DFT results

formula; symmetry; case; functional; remark; result
ordered Hf₀.₅Zr₀.₅O₂; Pc, No. 7; La-for-Zr substitution, ordered alloy phase; HSE06; shallow levels aren't counted; most negative thermodynamically stable charge state -1 e
Bi6GeSe10; R-3m; (0001) surface, ending in Se over Bi, Se, Bi, Se, Se, Bi, Se and Ge; r²SCAN+rVV10; -; γ_surf 0.15 J/m²
ZrSiO4; I41/amd; Zr vacancy; r²SCAN with HSE06 band edges; -; "number of unpaired spins in charge state -2 0.00; number of unpaired spins in charge state -3 1; number of unpaired spins in charge state -4 0.00"
AgInW2O8; P2/c; O vacancy, site 4g at 0.15 0.13 0.62, in the growth that favours it most; r²SCAN with HSE06 band edges; further charges may be stable; formation energy (EF = Eg/2) 2.88 eV